* Ca$_2$SnBiN (P4/mmm, tetragonal): r²SCAN plasma frequency 3.81 eV, rms Fermi velocity 7.98 ×10⁵ m/s, resistivity times mean free path 27.9 ×10⁻¹⁶ Ω m², lowest plasma frequency 3.73 eV, highest plasma frequency 3.97 eV, resistivity times mean free path along best axis 27.5 ×10⁻¹⁶ Ω m²
* U$_2$Co$_2$In (P4/mbm, tetragonal): r²SCAN unscreened plasma energy of free electrons 3.09 eV, least unscreened plasma energy over polarisations 2.99 eV, lowest plasmon 14.43 eV, plasmonic quality −ε1/ε2 at 633 nm 0.03, sunlight absorbed by an opaque piece 40 %, daylight through a 10 nm film 18 %
* K$_4$NpO$_5$ (P-1, triclinic): HSE calculated band gap 3.99 eV
* Hf4GaGe (I422): r²SCAN mean Bader basin volume (Hf) 18.5 Å³, mean Bader basin volume (Ga) 20.4 Å³, mean Bader basin volume (Ge) 22.1 Å³
* Ca$_2$FeCoB$_2$ (P-4m2, tetragonal): r2SCAN+rVV10 quadrupole coupling size (B) 1.18 MHz, highest NQR line (B) 0.596 MHz
* TlAlSnTe$_3$ (Cmcm, orthorhombic): r2SCAN+rVV10 field gradient Vzz (Sn) 3.62 ×10²¹ V/m², field gradient's asymmetry (Sn) 0.23
* Mg$_2$PdSn$_2$ (C2/m, monoclinic): r²SCAN reflectance (450 nm) 57 %, reflectance (550 nm) 56 %, reflectance (633 nm) 57 %, reflectance (650 nm) 57 %
* Au$_2$Ga$_3$ (P-3m1, trigonal): r²SCAN unscreened plasma energy of free electrons 8.00 eV, least unscreened plasma energy over polarisations 7.56 eV, lowest plasmon 11.44 eV, plasmonic quality −ε1/ε2 at 633 nm 1.4, sunlight absorbed by an opaque piece 18 %, daylight through a 10 nm film 19 %
* Na2MgSi (P63/mmc): r²SCAN shear modulus 25.4 GPa, Young's modulus 59.9 GPa, Poisson ratio 0.18, density 1.74 g/cm³, hydrostatic bulk modulus 29.5 GPa, universal anisotropy index 0.42
* MgFeTiO$_4$ (P4$_1$22, tetragonal): r2SCAN+U shifted to the HSE06 gap refractive index at long wavelengths 2.11, electronic permittivity 4.44, refractive index at 589 nm 2.22, birefringence at long wavelengths 0.020, birefringence at 589 nm 0.047, onset of direct absorption at 1 per μm 2.53 eV
* ZrNi4Al2 (P21/m): r²SCAN plasma frequency 3.28 eV, rms Fermi velocity 3.22 ×10⁵ m/s, resistivity times mean free path 15.5 ×10⁻¹⁶ Ω m², lowest plasma frequency 2.49 eV, highest plasma frequency 4.14 eV, resistivity times mean free path along best axis 10.2 ×10⁻¹⁶ Ω m²
* LaPt$_4$Zn (F-43m, cubic): r²SCAN colour CIELAB (L*) 78, colour CIELAB (a*) 0.00, colour CIELAB (b*) -3, colour CIELAB (C*) 3
* La$_2$Pd$_3$Al$_9$ (Cmcm, orthorhombic): r²SCAN mean Bader charge (La) 1.15 e, mean Bader charge (Pd) -2.97 e, mean Bader charge (Al) 0.73 e
* Y$_3$CuSiSe$_7$ (P6$_3$, hexagonal): r²SCAN mean Bader charge (Y) 1.98 e, mean Bader charge (Cu) 0.27 e, mean Bader charge (Si) 2.24 e, mean Bader charge (Se) -1.21 e
* YPd$_2$ (P6/mmm, hexagonal): r²SCAN mean Bader basin volume (Y) 15.3 Å³, mean Bader basin volume (Pd) 22.5 Å³
* Ti$_4$Ru$_5$Al (P4/mmm, tetragonal): r²SCAN plasma frequency 4.19 eV, rms Fermi velocity 6.65 ×10⁵ m/s, resistivity times mean free path 20.3 ×10⁻¹⁶ Ω m², lowest plasma frequency 3.00 eV, highest plasma frequency 4.67 eV, resistivity times mean free path along best axis 16.8 ×10⁻¹⁶ Ω m²